Simulation summary

Compound, Space group, Case, Theory, Remark, Defect formation energy [eV]
LiCu3, I4/mmm, "neutral Li-on-Cu antisite (site 1 of 2), 32-atom cell, Li-rich", DFT-PBEsol, -, 0.04
monoclinic MoHfTi2C4, No. 10, "neutral Hf antisite on the Mo site, 32-atom supercell, referenced to the pure elements", DFT (r2SCAN), doubtful: it includes the strain energy of another functional's geometry, -2.01